Within GGA-PBEsol, InHf4N4 [I4/m] is found to have a cell volume per atom of 14.0 A^3/atom.
CaLaAuCu [P3m1] (on the lattice of CaLaIrCu) was studied in HSE, where its DOS within ~0.2 eV of EF equals 0.666 states/eV per atom and its mean Fermi speed equals 3.682 10⁵ m/s.
TaNb2Au6 [R-3m] was studied in GGA-PBEsol, where its cell volume per atom equals 16.8 A^3/atom.
Within PBEsol+DMFT, Mg2V2I3Br5 [Cm] (remark: not the ground state) is found to have a maximum dynamically screened moment of a d shell in the paramagnetic state of 3.003 μB and a maximum equal-time d-shell moment of 3.090 μB.
CaMgO2 [P4/nmm] was studied in DFT-LDA, where its cell volume per atom equals 12.3 A^3/atom.
LaGa2 [I4_1/amd] was studied in GGA-PBEsol, where its frequency of the lowest Γ-point optical mode (negative values denote imaginary frequencies) equals 50.54 cm^-1, its basal-plane resistivity due to electron-phonon scattering at 300 K equals 89.15 μΩ cm, its ρph(300 K) along c equals 89.60 μΩ cm, its e-ph coupling constant equals 1.094 and its 300 K electron mean free path equals 2.028 nm.
Within B1WC, Li3PSe4 [P-43m] (on the lattice of Li3PS4) is found to have a theoretical Eg^dir of 3.087 eV.
Ru3Zn2Si [Cmmm] was studied in SevenNet-l3i5 (machine-learned potential) (remark: without LO-TO splitting), where its top zone-centre optical mode equals 306 cm^-1.
3R graphite (C) (+2% uniaxial strain along [11-20]) was studied in r²SCAN+rVV10, where its E(ε) − E(0) equals 11.33 meV atom⁻¹ and its σ (uniaxial, tension positive) equals 20.44 GPa.
Sn2GeSTe2 [P3m1] was studied in r²SCAN (remark: without LO-TO splitting), where its top zone-centre optical mode equals 205 cm^-1.
Within r²SCAN, IrPdCuGa [F-43m] (+1% biaxial strain in the (001) plane) is found to have a cell volume per atom of 13.5 A^3/atom.
Within PET-OMAD-S (machine-learned potential), In2S2Te [I4_1md] is found to have a cell volume per atom of 30.9 A^3/atom.